{"compound": "Sr3AlO4F", "space_group": "I4/mcm, #140", "method": "r²SCAN", "Fröhlich binding energy for holes [meV]": 324, "electron Fröhlich polaron binding energy [meV]": 141}
{"compound": "rock-salt LaSb", "space_group": "Fm-3m, #225", "method": "r²SCAN + spin-orbit coupling", "remark": "The undoped crystal's own electrons and holes change the coefficient by 10 μV/K or more up to 10²⁰ per cm³ at 300 K, up to 10²⁰ at 600 K and up to 10²⁰ at 900 K, and the second set's often at heavier doping and lower temperature too. Those values, of which some even have their sign reversed, hang on the overlap, and on giving electrons and holes the same relaxation time. r2SCAN can close a real gap. HSE06 gives these bands no gap", "intrinsic thermopower at 300 K [μV/K]": -15, "intrinsic thermopower at 600 K [μV/K]": -24, "intrinsic thermopower at 900 K [μV/K]": -25}
{"compound": "Ge3SeS2", "space_group": "P21/m", "method": "r²SCAN and r²SCAN+rVV10", "electronic contribution to the dielectric constant": 12.7, "ε_ion": 12.2, "RI": 3.56, "birefringence δ": 0.480, "optical reflectivity at photon energies below E_g": 0.315, "electronic dipole polarizability [Å³ per formula unit]": 24.7}
{"compound": "Dy3WO6(BO3)", "space_group": "P6_3, #173", "method": "r²SCAN", "average frequency weighted by the Dy partial VDOS [cm⁻¹]": 134, "average frequency weighted by the W partial VDOS [cm⁻¹]": 204, "average frequency weighted by the B partial VDOS [cm⁻¹]": 924, "average frequency weighted by the O partial VDOS [cm⁻¹]": 471}